Computed values

gaseous NiCl2(SMe2)⁺, doublet, cation of: dichloro(dimethyl sulfide)nickel by ωB97X-D3(BJ) (remark: a ground state's spin is unsure) -> central atom–ligand distance d(Ni–Cl) 2.051 Å, d(Ni–S) 2.182 Å, Cl–Ni–Cl interatomic angle 170 °, smallest Cl–Ni–S bond angle 92 °, widest Cl–Ni–S angle 98 °
gaseous NiCl2(thf), name: dichloro(tetrahydrofuran)nickel by ωB97X-D3(BJ) -> central atom–ligand distance d(Ni–Cl) 2.135 Å, d(Ni–O) 1.999 Å, Cl–Ni–Cl interatomic angle 156 °, Cl–Ni–O angle 102 °
homogeneous gas-phase protolytic reaction between NiCl2 and HCOOH producing Ni(HCOO)Cl and HCl by ωB97X-D3(BJ) -> reacting Ni-Cl bond length in reactant 1 2.07 Å, Mayer bond order (MBO) of the reactive Ni–Cl bond in the first reactant 1.15, net charge on the Ni atom in reactant 1 by Hirshfeld partitioning 0.41 e, length of the reacting H–O bond in the second reactant 0.97 Å, Mayer bond order in reactant 2 of the H–O bond involved in the reaction 0.95
gaseous NiClBr, name: bromochloronickel by ωB97X-D3(BJ) -> d(Ni–Cl) 2.068 Å, d(Ni–Br) 2.198 Å, Br–Ni–Cl angle 180 °
product complex of the gas-phase abstraction Ni(tmeda)Cl2 + SiH3 → Ni(tmeda)Cl + SiH3Cl, doublet; tmeda: tetramethylethylenediamine by ωB97X-V -> r(Ni–Cl) of the scissile bond 4.02 Å, Mayer bond order for the nickel–chlorine bond that undergoes cleavage in the reaction 0.00, Si–Cl distance (bond formed in the reaction) 2.13 Å, Si-Cl Mayer bond order (bond formed by the reaction) 0.97
reactant complex (RC) for the ligand-exchange reaction NiCl2 + Si2H6 → NiHCl + SiH3SiH2Cl in the gas phase, triplet spin state by ωB97X-D3(BJ) -> r(Ni–Cl) of the scissile bond 2.19 Å, Mayer bond order for the nickel–chlorine bond that undergoes cleavage in the reaction 0.84, r(Si–H) of the scissile bond 1.53 Å, Mayer bond order for the silicon–hydrogen bond that undergoes cleavage in the reaction 0.71, Ni–H distance (bond formed in the reaction) 1.84 Å, Ni-H Mayer bond order (bond formed by the reaction) 0.25
gaseous NiCl2(PH3) by PBE0-D3(BJ) (remark: a ground state's spin is unsure) -> d(Ni-Cl), centre to ligand 2.120 Å, d(Ni-P), centre to ligand 2.315 Å, intrinsic atomic orbital partial charge on the central nickel 1.06 e, net Bader charge on the Ni center 0.96 e
reactant complex of the gas-phase ligand exchange Ni(tmeda)Cl2 + AlH3 → NiH(tmeda)Cl + AlH2Cl, triplet; tmeda: tetramethylethylenediamine by ωB97X-D3(BJ) -> r(Ni–Cl) of the scissile bond 2.29 Å, Mayer bond order for the nickel–chlorine bond that undergoes cleavage in the reaction 0.64, r(Al–H) of the scissile bond 1.62 Å, Mayer bond order for the aluminum–hydrogen bond that undergoes cleavage in the reaction 0.86, Ni–H distance (bond formed in the reaction) 3.92 Å, Ni-H Mayer bond order (bond formed by the reaction) 0.00